Sr2BN2F in Pnma, nitrogen-on-boron antisite defect (NB), in the growth limit that most favours this defect by r²SCAN with HSE06 band edges (remark: further charges may be stable) → formation energy for E_F in the middle of the band gap 1.50 eV
In2S3 in I41/amd, Fe on In's site, site 16h at 0 0.02 0.67 by r²SCAN with HSE06 band edges → acceptor level (0/1-) above E_v 1.54 eV, acceptor level (0/1-) below E_c 0.32 eV
TaAuCs2S4 in Fddd, Mössbauer signal from 197Au nuclei by r²SCAN+rVV10 → quadrupole splitting (QS) at the Au site -1.47 mm/s, electric field gradient V_zz at Au -13.9 ×10²¹ V/m², (V_xx − V_yy)/V_zz at the Au site 0.11
ReBa3N4 in Pmn21 by r2SCAN → Ba 5p PDOS per atom integrated over occupied states 5.9, VBM-referenced center of mass of the occupied Ba 5p partial DOS -13.97 eV, Re 5d PDOS per atom integrated over occupied states 4.2, VBM-referenced center of mass of the occupied Re 5d partial DOS -5.78 eV, N 2p PDOS per atom integrated over occupied states 4.3, VBM-referenced center of mass of the occupied N 2p partial DOS -3.91 eV
NiSrBaO4 in I4mm by r2SCAN → mean spins by Hirshfeld partitioning (Ni) 0.63 μB
VMg2SrF8 in Cmmm by r²SCAN with spin–orbit coupling → magnetocrystalline anisotropy coefficient 0.021 MJ/m³, magnetocrystalline anisotropy energy 0.021 meV per magnetic atom
BaN in C2/m, temperature: 300 K by r²SCAN+rVV10 → ω at 90% κ_ph accumulation (100 nm grains) 204 cm^-1
PtLaO3 in Pbcm by r²SCAN shifted to the HSE06 gap → α_dir(589 nm) 33 per μm
Na4CdU3N8 in R-3m, Ni on U's site by r²SCAN with HSE06 band edges → number of unpaired electrons in the 0 charge state 2
Ga2Ir3Hf in P4/mmm by r2SCAN → electric field gradient V_zz at Hf -9.69 ×10²¹ V/m², Hf quadrupolar coupling constant C_Q (absolute value) 789 MHz, highest NQR transition frequency for Hf 169 MHz
HfRbF5 in Cmce, substitutional tantalum impurity at the hafnium site (TaHf) by r²SCAN with HSE06 band edges → number of unpaired electrons in the -1 charge state 2
AgCuMgF6 in P-31c, at 300 K by r2SCAN → lattice thermal conductivity 2.4 W m⁻¹ K⁻¹, κ_lat without phonon-isotope scattering 2.5 W m⁻¹ K⁻¹, κ_ph with boundary scattering for 100 nm grains 2.2 W m⁻¹ K⁻¹, thermal diffusivity due to phonons 0.88 mm²/s, ρc_v 2.79 MJ/(m³ K), heat-capacity-weighted mean anharmonic linewidth relative to frequency (%) 3.2
NpH2P2O6 in P-3m1 by r²SCAN+rVV10 → electric field gradient V_zz at H 1.73 ×10²¹ V/m², (V_xx − V_yy)/V_zz at the H site 0.00, H quadrupolar coupling constant C_Q (absolute value) 0.119 MHz, highest NQR transition frequency for H 0.090 MHz, electric field gradient V_zz at P -2.70 ×10²¹ V/m², (V_xx − V_yy)/V_zz at the P site 0.00
Mo2WTe6 in P3m1 by r²SCAN with spin–orbit coupling (remark: The undoped crystal's own electrons and holes change the coefficient by 10 μV/K or more up to 10¹⁸ per cm³ at 600 K and up to 10¹⁹ at 900 K, and the second set's often at heavier doping and lower temperature too. Those values hang on the gap, and on giving electrons and holes the same relaxation time. r2SCAN usually makes a gap too narrow. HSE06 gives these bands a gap of 0.87 eV) → undoped a-axis Seebeck coefficient at 300 K 230 μV/K, undoped c-axis Seebeck coefficient at 300 K -1360 μV/K, undoped c-axis Seebeck coefficient at 600 K -800 μV/K, undoped c-axis Seebeck coefficient at 900 K -611 μV/K
Sc3Fe7B2 in R-3m by r²SCAN with spin–orbit coupling → boron orbital moment m_orb for S ∥ c -0.001 μ_B, orbital magnetic moment of boron with spins along the a axis -0.002 μ_B
IrLi2Na2O4 in C2/m by r²SCAN shifted to the HSE06 gap → α_dir(589 nm) 26 per μm
magnesium diboride/H-terminated diamond(100) metal-semiconductor junction by r2SCAN → interfacial energy 1.86 J/m2
GaNbIr2 in P4/mmm, Mössbauer signal from 193Ir nuclei by r2SCAN → quadrupole splitting (QS) at the Ir site 0.72 mm/s, electric field gradient V_zz at Ir 4.64 ×10²¹ V/m², (V_xx − V_yy)/V_zz at the Ir site 0.00
IrBr2F2 in Cmmm by r²SCAN+rVV10 → magnitude of the Ir spin magnetic moment with spin-orbit coupling 0.09 μ_B
hafnium dioxide in Pca21, interstitial ruthenium atom (Ru_i) by r²SCAN with HSE06 band edges (remark: further charges may be stable) → donor level (1+/0) above E_v 3.51 eV, donor level (1+/0) below E_c 2.57 eV
AuCu2Y4Sb8 in I-42m by r2SCAN → elastic constant C12 56.6 GPa, elastic constant C44 22.9 GPa
RhPt3 in Pm-3m by r2SCAN → electric field gradient V_zz at Pt 0.07 ×10²¹ V/m², (V_xx − V_yy)/V_zz at the Pt site 0.00
LiKSi2O5 in P21 by r2SCAN → RI for light linearly polarised in the direction θ = 54° (from z), φ = 0° (from x) 1.542, RI for light linearly polarised in the direction θ = 36° (from z), φ = 180° (from x) 1.552, refractive index for light polarized along the b axis 1.555; vs experiment: LiKSi2O5 (phase not stated): refractive index 1.536 (at 589 nm, least principal value)
Ba2As in Cmce by r²SCAN+rVV10 → As quadrupolar coupling constant C_Q (absolute value) 20.4 MHz, highest NQR transition frequency for As 10.2 MHz